Simulation summary

V4Co3Pd3 (Pm, #6) by r2SCAN (remark: doubtful: it includes the strain energy of another functional's geometry) → mixing energy relative to V2Co3 and V2Pd3 in the Cmcm structure 39.33 meV/atom